When the band of the bend of OH bonded to Si (mixed with the Si-O stretch of OH bonded to Si; motion of the slab's own bonds; the lower in wavenumber of 2 such; 4 modes per cell) at the reacting site after the step O-H* + MoOCl4 → O-MoOCl3* + HCl on SiO₂(101) (α-cristobalite, 4.9 single silanols/nm²) (lateral cell size 1.6 nm²) is calculated with rev-vdW-DF2 (remark: not checked against measurements; the product may have lower forms), the infrared intensity (per cell, field normal to the surface) is 120 km/mol. We ran rev-vdW-DF2 on the band of the rock of CH3 bonded to Si (2 modes per cell) at the reacting site after the step SiH3CH3(g) → SiH3* + CH3* (at two bonded surface atoms (bare Si and bare Si)) on H/Si(110) (H-capped everywhere but the reacting site) (lateral cell size 1.3 nm²) (remark: not checked against measurements; the product may have lower forms) and found that its infrared intensity (per cell, field normal to the surface) is 0.2 km/mol. We ran rev-vdW-DF2 on the band of the N-Hf stretch of Hf bonded to three Cl and N (mixed with the Ti-N stretch of N bonded to Hf and five Ti; one mode per cell) at the reacting site after the step HfCl4 → HfCl3* + Cl* on bare TiN(100) (1.2 nm² cell) (remark: not checked against measurements; the product may have lower forms) and found that its infrared intensity (per cell, field normal to the surface) is 0.3 km/mol. We ran rev-vdW-DF2 on the band of the Si-N stretch of NH2 bonded to Si (mixed with the motion of the slab's own bonds; 5 modes per cell) at the reacting site before the step N-H* + Hf(NEtMe)4 → N-Hf(NEtMe)3* + HNEtMe on β-Si3N4(0001) with 6.0 NH2 and 6.0 NH per nm² (1.5 nm² cell) (remark: not checked against measurements) and found that its infrared intensity (per cell, field normal to the surface) is 100 km/mol. When the band of the antisymmetric deformation of CH3 bonded to Sn (6 modes per cell) at the reacting site before the step O-SnMe3* + H2O → O-SnMe2(OH)* + CH4 (earlier: SnMe4 binds at O-H and loses Me as CH4) on amorphous InGaZnO₄ with 6.9 OH/nm² (lateral cell size 1.2 nm²) is calculated with PBEsol (remark: not checked against measurements; one small patch, and a learned potential made the glass; rough, from few k-points), the infrared intensity (per cell, summed over both in-plane directions) is 21 km/mol. When the band of the scissor of CH2 bonded to C and Ru (mixed with the antisymmetric deformation of CH3 bonded to Pt; C-C stretch of CH2 bonded to C and Ru; one mode per cell) at the reacting site after the step Pt(MeCp)Me3 → C9H15Pt* + H* (Pt(MeCp)Me3 dissociates at a C-H bond of the ring's methyl) on bare ruthenium (0001) substrate (lateral cell size 1.0 nm²) is calculated with PBEsol (remark: not checked against measurements; the product may have lower forms), the infrared intensity (per cell, field normal to the surface) is 0.9 km/mol. When the band of the bend of CH bonded to two C and Ru (mixed with the C-C stretch of CH bonded to two C and Ru; the 4th highest in wavenumber of 6 such; 2 modes per cell) at the reacting site after the step RuCp2 → Ru(C5H5)* + C5H5* on bare rhodium (111) substrate (lateral cell size 1.0 nm²) is calculated with r2SCAN+rVV10 (remark: not checked against measurements; the product may have lower forms), the infrared intensity (per cell, field normal to the surface) is 0.0 km/mol. When the band of the rock of CH3 bonded to N (the 3rd highest in wavenumber of 3 such; 6 modes per cell) at the reacting site after the step Si-H* + Hf(NMe2)4 → Si-Hf(NMe2)3* + HNMe2 on Si₀.₅Ge₀.₅(100)-(2×1):H (one H bonded to each dimer atom) (lateral cell size 1.2 nm²) is calculated with rev-vdW-DF2 (remark: not checked against measurements; one random arrangement of the alloy; the product may have lower forms), the infrared intensity (per cell, field normal to the surface) is 1.6 km/mol. We ran rev-vdW-DF2 on the band of the in-plane vibration of H bonded to three Mo (the highest in wavenumber of 3 such; 2 modes per cell) at the reacting site after the step SiH2* → SiH* + H* (earlier: SiH4 dissociates at its bond to H, then the fragment gives H to the face) on bare molybdenum (110) substrate (lateral cell size 1.1 nm²) (remark: not checked against measurements; the product may have lower forms) and found that its infrared intensity (per cell, field normal to the surface) is 0.3 km/mol. When the band of the Mo-O stretch of O bonded to Mo and two W (mixed with the symmetric W-O stretch of O bonded to Mo and two W; one mode per cell) at the reacting site before the step MoO2Cl* → MoO2* + Cl* (earlier: MoO2Cl2 dissociates at its bond to Cl) on bare tungsten (110) substrate (lateral cell size 1.1 nm²) is calculated with rev-vdW-DF2 (remark: not checked against measurements; other bonds also changed, which the equation doesn't show), the infrared intensity (per cell, field normal to the surface) is 0.0 km/mol. When the band of the symmetric Co-Cl stretch of Cl bonded to three Co (mixed with the motion of the slab's own bonds; one mode per cell) at the reacting site after the step MoO2Cl2 → MoO2Cl* + Cl* on bare Co(0001) (0.8 nm² cell) is calculated with r2SCAN+rVV10 (remark: not checked against measurements; the product may have lower forms), the infrared intensity (per cell, field normal to the surface) is 0.4 km/mol. When the band of the bend of CH bonded to two C and Cu (the 5th highest in wavenumber of 8 such; one mode per cell) at the reacting site after the step RuCp2 → Ru(C5H5)* + C5H5* on bare Cu(111) (0.9 nm² cell) is calculated with rev-vdW-DF2 (remark: not checked against measurements; the product may have lower forms), the infrared intensity (per cell, field normal to the surface) is 0.0 km/mol. We ran PBEsol on the band of the antisymmetric Mo-O stretch of O bonded to In and Mo (one mode per cell) at the reacting site after the step MoO2Cl2 → MoO2Cl* + Cl* on uncovered InP(110) (lateral cell size 1.5 nm²) (remark: not checked against measurements; the product may have lower forms) and found that its infrared intensity (per cell, field normal to the surface) is 0.0 km/mol. When the band of the bend of OH bonded to two Hf (the lower in wavenumber of 2 such; 2 modes per cell) at the reacting site before the step O-H* + MoF6 → O-MoF5* + HF on hydroxylated (1̄11)-oriented monoclinic HfO₂ surface with 2.3 × 10¹⁴ terminal and 2.3 × 10¹⁴ bridging OH per cm² (lateral cell size 1.3 nm²) is calculated with PBEsol (remark: not checked against measurements; other bonds also changed, which the equation doesn't show; rough, from few k-points), the infrared intensity (per cell, summed over both in-plane directions) is 270 km/mol. When the band of the in-plane vibration of H bonded to three Ir (the lower in wavenumber of 2 such; one mode per cell) at the reacting site before the step OMe* + H* → MeOH (earlier: MeOH dissociates at a bond to H) on bare iridium (111) substrate (lateral cell size 1.0 nm²) is calculated with r2SCAN+rVV10 (remark: not checked against measurements), the infrared intensity (per cell, field normal to the surface) is 0.0 km/mol. When the band of the symmetric C-H stretch of CH3 bonded to N (6 modes per cell) at the reacting site after the step O-H* + Hf(NMe2)4 → O-Hf(NMe2)3* + HNMe2 on OH-terminated 4H-SiC(0001) (one OH per surface Si atom) (lateral cell size 1.0 nm²) is calculated with rev-vdW-DF2 (remark: not checked against measurements; an idealized termination; the product may have lower forms), the infrared intensity (per cell, field normal to the surface) is 120 km/mol. When the band of the O-H stretch of OH bonded to Ga (the higher in wavenumber of 2 such; one mode per cell) at the reacting site after the step O-H* + SiMe3(NMe2) → O-SiMe3* + HNMe2 on GaAs(110) with 1 ML OH atop surface Ga and 1 ML H atop surface As (one per site) (lateral cell size 1.4 nm²) is calculated with rev-vdW-DF2 (remark: not checked against measurements; the product may have lower forms), the infrared intensity (per cell, field normal to the surface) is 8.3 km/mol.